Calculated properties

- Ag2BiNi2V2AsO12 in I41/acd, no. 142, temperature: 300: Boltzmann equation in PET-OMat, on a structure that the potential relaxed and DFT didn't coherence fraction κ_C/κ_L at 300 K (MLIP, BTE) 59.00 %, relative weight of the four-phonon channel in the scattering of phonons that carry heat, from MLIP-based Boltzmann transport at 300 K 13.0 %, phonon mean free path at 50% cumulative lattice thermal conductivity at 300 K (BTE, machine-learning potential) 6.5 nm, κ_lat (a axis, 300 K, MLIP-BTE) 1.05 W/mK, BTE-calculated LTC along the b axis at 300 K using a machine-learning force field (MLFF) 1.05 W/mK, κ_L along c at 300 K (MLIP-BTE) 0.93 W/mK
- AgCu3FeTiTa2O12 in P-1, temperature: 300: Boltzmann equation in PET-OMat, on a structure that the potential relaxed and DFT didn't coherence fraction κ_C/κ_L at 300 K (MLIP, BTE) 18.59 %, relative weight of the four-phonon channel in the scattering of phonons that carry heat, from MLIP-based Boltzmann transport at 300 K 11.7 %, phonon mean free path at 50% cumulative lattice thermal conductivity at 300 K (BTE, machine-learning potential) 6.3 nm, κ_lat (a axis, 300 K, MLIP-BTE) 3.83 W/mK, BTE-calculated LTC along the b axis at 300 K using a machine-learning force field (MLFF) 3.43 W/mK, κ_L along c at 300 K (MLIP-BTE) 3.66 W/mK
- Cs4BiSb3 in P21, no. 4, temperature: 300: Boltzmann equation in PET-MAD, on a structure that the potential relaxed and DFT didn't coherence fraction κ_C/κ_L at 300 K (MLIP, BTE) 33.74 %, relative weight of the four-phonon channel in the scattering of phonons that carry heat, from MLIP-based Boltzmann transport at 300 K 20.7 %, phonon mean free path at 50% cumulative lattice thermal conductivity at 300 K (BTE, machine-learning potential) 4.7 nm, κ_lat (a axis, 300 K, MLIP-BTE) 0.29 W/mK, BTE-calculated LTC along the b axis at 300 K using a machine-learning force field (MLFF) 0.18 W/mK, κ_L along c at 300 K (MLIP-BTE) 0.14 W/mK
- GeSi in R-3m, temperature: 300: Boltzmann equation in PET-MAD, on a structure that the potential relaxed and DFT didn't coherence fraction κ_C/κ_L at 300 K (MLIP, BTE) 0.31 %, relative weight of the four-phonon channel in the scattering of phonons that carry heat, from MLIP-based Boltzmann transport at 300 K 7.6 %, phonon mean free path at 50% cumulative lattice thermal conductivity at 300 K (BTE, machine-learning potential) 167.8 nm, κ_lat (a axis, 300 K, MLIP-BTE) 49.66 W/mK, BTE-calculated LTC along the b axis at 300 K using a machine-learning force field (MLFF) 49.66 W/mK, κ_L along c at 300 K (MLIP-BTE) 23.82 W/mK
- NiGeO3 in C2/m, temperature: 300: Boltzmann equation in PET-OMat, on a structure that the potential relaxed and DFT didn't coherence fraction κ_C/κ_L at 300 K (MLIP, BTE) 1.21 %, relative weight of the four-phonon channel in the scattering of phonons that carry heat, from MLIP-based Boltzmann transport at 300 K 4.8 %, phonon mean free path at 50% cumulative lattice thermal conductivity at 300 K (BTE, machine-learning potential) 66.9 nm, κ_lat (a axis, 300 K, MLIP-BTE) 9.62 W/mK, BTE-calculated LTC along the b axis at 300 K using a machine-learning force field (MLFF) 26.29 W/mK, κ_L along c at 300 K (MLIP-BTE) 17.86 W/mK
- CaMnPt2O6 in P2/m, no. 10, temperature: 300: Boltzmann equation in PET-OMat, on a structure that the potential relaxed and DFT didn't coherence fraction κ_C/κ_L at 300 K (MLIP, BTE) 2.40 %, relative weight of the four-phonon channel in the scattering of phonons that carry heat, from MLIP-based Boltzmann transport at 300 K 4.3 %, phonon mean free path at 50% cumulative lattice thermal conductivity at 300 K (BTE, machine-learning potential) 65.4 nm, κ_lat (a axis, 300 K, MLIP-BTE) 15.91 W/mK, BTE-calculated LTC along the b axis at 300 K using a machine-learning force field (MLFF) 9.24 W/mK, κ_L along c at 300 K (MLIP-BTE) 12.87 W/mK
- Sn in Fd-3m, no. 227, temperature: 300: Boltzmann equation in PET-MAD, on a structure that the potential relaxed and DFT didn't coherence fraction κ_C/κ_L at 300 K (MLIP, BTE) 0.99 %, relative weight of the four-phonon channel in the scattering of phonons that carry heat, from MLIP-based Boltzmann transport at 300 K 18.0 %, phonon mean free path at 50% cumulative lattice thermal conductivity at 300 K (BTE, machine-learning potential) 440.9 nm, κ_lat (a axis, 300 K, MLIP-BTE) 18.40 W/mK, BTE-calculated LTC along the b axis at 300 K using a machine-learning force field (MLFF) 18.40 W/mK, κ_L along c at 300 K (MLIP-BTE) 18.40 W/mK; vs observed: Sn (β (white tin), I41/amd): thermal conductivity = 0.527 W/(cm K) (single crystal, along c, 273.2 K); Sn (β, I41/amd): thermal conductivity = 74 W/(m K) (single crystal, in the basal plane, 298 K)
- HfW2N4 in Pnnm, temperature: 300: Boltzmann equation in PET-MAD, on a structure that the potential relaxed and DFT didn't coherence fraction κ_C/κ_L at 300 K (MLIP, BTE) 0.44 %, relative weight of the four-phonon channel in the scattering of phonons that carry heat, from MLIP-based Boltzmann transport at 300 K 5.5 %, phonon mean free path at 50% cumulative lattice thermal conductivity at 300 K (BTE, machine-learning potential) 64.8 nm, κ_lat (a axis, 300 K, MLIP-BTE) 15.91 W/mK, BTE-calculated LTC along the b axis at 300 K using a machine-learning force field (MLFF) 30.22 W/mK, κ_L along c at 300 K (MLIP-BTE) 55.09 W/mK
- NaNbO2 in P63/mmc, no. 194, temperature: 300: Boltzmann equation in PET-MAD, on a structure that the potential relaxed and DFT didn't coherence fraction κ_C/κ_L at 300 K (MLIP, BTE) 0.64 %, relative weight of the four-phonon channel in the scattering of phonons that carry heat, from MLIP-based Boltzmann transport at 300 K 8.6 %, phonon mean free path at 50% cumulative lattice thermal conductivity at 300 K (BTE, machine-learning potential) 42.3 nm, κ_lat (a axis, 300 K, MLIP-BTE) 38.04 W/mK, BTE-calculated LTC along the b axis at 300 K using a machine-learning force field (MLFF) 38.04 W/mK, κ_L along c at 300 K (MLIP-BTE) 7.71 W/mK
- Cs5GeAs3 in Pnma, no. 62, temperature: 300: Boltzmann equation in PET-MAD, on a structure that the potential relaxed and DFT didn't coherence fraction κ_C/κ_L at 300 K (MLIP, BTE) 42.46 %, relative weight of the four-phonon channel in the scattering of phonons that carry heat, from MLIP-based Boltzmann transport at 300 K 10.4 %, phonon mean free path at 50% cumulative lattice thermal conductivity at 300 K (BTE, machine-learning potential) 7.5 nm, κ_lat (a axis, 300 K, MLIP-BTE) 0.23 W/mK, BTE-calculated LTC along the b axis at 300 K using a machine-learning force field (MLFF) 0.35 W/mK, κ_L along c at 300 K (MLIP-BTE) 0.23 W/mK
- KNa2NiO2 in I4/mmm, temperature: 300: Boltzmann equation in PET-OMat, on a structure that the potential relaxed and DFT didn't coherence fraction κ_C/κ_L at 300 K (MLIP, BTE) 13.00 %, relative weight of the four-phonon channel in the scattering of phonons that carry heat, from MLIP-based Boltzmann transport at 300 K 19.0 %, phonon mean free path at 50% cumulative lattice thermal conductivity at 300 K (BTE, machine-learning potential) 4.4 nm, κ_lat (a axis, 300 K, MLIP-BTE) 2.40 W/mK, BTE-calculated LTC along the b axis at 300 K using a machine-learning force field (MLFF) 2.40 W/mK, κ_L along c at 300 K (MLIP-BTE) 1.56 W/mK